First-principles data

Formula, Symmetry, Theory, Result, expt.
K3NaTe2O6, #147, HSE, theoretical Eg^dir 4.68 eV, -
bismuth(III) oxide, #227, HSE, theoretical Eg^dir 4.09 eV; theoretical band gap in the presence of spin-orbit coupling 3.39 eV, "Bi2O3 (phase not stated): band gap 2.8 eV (n-type); Bi2O3 (β, tetragonal, P-421c): band gap 2.58 eV"
molybdenum oxide tetrafluoride, #14, r²SCAN+rVV10, theoretical Eg^dir 4.25 eV, -
MgCaB4C4, #125, HSE, theoretical Eg^dir 1.84 eV, -
LiSiSe2, P-1, r²SCANh, theoretical Eg^dir 2.69 eV; theoretical band gap in the presence of spin-orbit coupling 2.63 eV; ρ 3.53 g/cm³; formation energy ΔEcp relative to the most competing phases -3 meV/atom, -
Li3TeF, Pm-3m, HSE, theoretical Eg^dir 3.60 eV; theoretical band gap in the presence of spin-orbit coupling 3.58 eV, -
WInBiO6, #29, HSE, theoretical Eg^dir 3.23 eV; theoretical band gap in the presence of spin-orbit coupling 3.08 eV, -
V3BaNaO9, #188, HSE, theoretical Eg^dir 4.62 eV; theoretical band gap in the presence of spin-orbit coupling 4.59 eV, -
Cs3Li2CuTe3, Cmme, HSE, theoretical Eg^dir 2.40 eV; theoretical band gap in the presence of spin-orbit coupling 2.11 eV, -
FeAsO3, #12, r²SCAN+U, theoretical Eg^dir 2.85 eV, -
zinc tin antimonide, #122, HSE06+D3, theoretical Eg^dir 0.78 eV; ρ 5.89 g/cm³; formation energy ΔEcp relative to the most competing phases -3 meV/atom, "band gap 0.4 eV (chalcopyrite, 298 K), density 5.752 g/cm³ (chalcopyrite, X-ray)"
CaMgAl2Sn2N6, Cm, HSE, theoretical Eg^dir 2.63 eV; theoretical band gap in the presence of spin-orbit coupling 2.34 eV; ρ 4.58 g/cm³; formation energy ΔEcp relative to the most competing phases 32 meV/atom, -
titanite (calcium titanium silicate), #15, HSE, theoretical Eg^dir 4.78 eV, -
WSi2N4, #194, HSE, theoretical Eg^dir 3.37 eV; theoretical band gap in the presence of spin-orbit coupling 2.97 eV, -
InCu2BS4, #82, HSE, theoretical Eg^dir 2.48 eV; theoretical band gap in the presence of spin-orbit coupling 2.48 eV, -
MgAu2P2S6, C2/m, r²SCANh, theoretical Eg^dir 2.84 eV; ρ 4.26 g/cm³; formation energy ΔEcp relative to the most competing phases 48 meV/atom, -